Task: estimate the GGA-PBE result for ordered AlP0.5As0.5 (Cm, no. 8).
Answer: directional harmonic mean hole mass ⟨1/m_h*⟩⁻¹ 0.291 m_0

Q: What does r²SCAN give for Ba4InNbO8 (C2/m, no. 12) (at p = 6 GPa) (remark: doubtful)?
A: The directional harmonic mean hole mass ⟨1/m_h*⟩⁻¹ is 1.620 m_0.

Q: What does PBE+D3(BJ) give for ordered Sn0.5Si0.5O2 (Pmmm, no. 47) (at p = 10 GPa)?
A: The directional harmonic mean hole mass ⟨1/m_h*⟩⁻¹ is 1.670 m_0.

Task: estimate the GGA-PBE result for K3Bi (Fm-3m, no. 225) (at p = 2 GPa) (remark: doubtful).
Answer: directional harmonic mean hole mass ⟨1/m_h*⟩⁻¹ 0.262 m_0

Q: What does GGA-PBE give for MgI2O6 (P2_1, no. 4) (sheared by +6.75% between the [010] and [001] axes) (remark: doubtful)?
A: The directional harmonic mean hole mass ⟨1/m_h*⟩⁻¹ is 3.986 m_0.

Q: What does PW91 give for YPb2TaO6 (Amm2, no. 38) (uniaxially strained by +1.5% along [010])?
A: The directional harmonic mean hole mass ⟨1/m_h*⟩⁻¹ is 0.737 m_0, the energy relative to the unstrained structure is 1.238 meV/atom and the tension-positive uniaxial stress is 1.653 GPa.

Task: estimate the GGA-PBE result for ordered Sn0.5Ge1.5SiN4 (Pm, no. 6) (uniaxially strained by +1.5% along [100]).
Answer: directional harmonic mean hole mass ⟨1/m_h*⟩⁻¹ 1.806 m_0, energy relative to the unstrained structure 1.173 meV/atom and tension-positive uniaxial stress 2.264 GPa

Task: estimate the GFN1-xTB (tight binding) result for Mo2SSe3 (P3m1) (+3% shear strain between [1-100] and [11-20]).
Answer: directional harmonic mean hole mass ⟨1/m_h*⟩⁻¹ 1.259 m_0, energy relative to the unstrained structure 2.716 meV/atom and shear stress 1.478 GPa

Q: What does r2SCAN+D3(BJ) give for Si2O3H2 (R-3, no. 148)?
A: The directional harmonic mean hole mass ⟨1/m_h*⟩⁻¹ is 5.691 m_0.

Task: estimate the GGA-PBE result for anatase TiO2 (I4_1/amd, no. 141) (under biaxial strain of -3% in the (100) plane).
Answer: directional harmonic mean hole mass ⟨1/m_h*⟩⁻¹ 1.417 m_0, energy relative to the unstrained structure 19.93 meV/atom and ⟨σ_∥⟩ (tension positive) -9.999 GPa
As measured, unstrained TiO2 (anatase, I41/amd) has a hole mass of 0.8 m_e.

Q: What does GGA-PBEsol give for ZnLaScO4 (I4mm, no. 107)?
A: The directional harmonic mean hole mass ⟨1/m_h*⟩⁻¹ is 0.705 m_0.

Task: estimate the GGA-PBE result for Zn3Al2O6 (R3m, no. 160).
Answer: directional harmonic mean hole mass ⟨1/m_h*⟩⁻¹ 1.345 m_0

Task: estimate the GGA-PBEsol result for ordered CdS0.25Se0.5Te0.25 (Pm, no. 6) (under biaxial strain of +1% in the (001) plane) (remark: doubtful: the gap is so narrow that the bands may be inverted).
Answer: directional harmonic mean hole mass ⟨1/m_h*⟩⁻¹ 0.129 m_0

Q: What does GGA-PBEsol give for Li2VNbO6 (R-3, no. 148)?
A: The directional harmonic mean hole mass ⟨1/m_h*⟩⁻¹ is 0.692 m_0.

Task: estimate the GGA-PBEsol result for CuAlAsCl (R3m, no. 160) (under biaxial strain of -2.4% in the (0001) plane).
Answer: directional harmonic mean hole mass ⟨1/m_h*⟩⁻¹ 0.306 m_0, energy relative to the unstrained structure 10.09 meV/atom and ⟨σ_∥⟩ (tension positive) -3.148 GPa

Task: estimate the GGA-PBE result for Ba2CaHf3O9 (Amm2, no. 38) (uniaxially strained by -1.2% along [100]).
Answer: directional harmonic mean hole mass ⟨1/m_h*⟩⁻¹ 1.335 m_0, energy relative to the unstrained structure 1.980 meV/atom and tension-positive uniaxial stress -3.508 GPa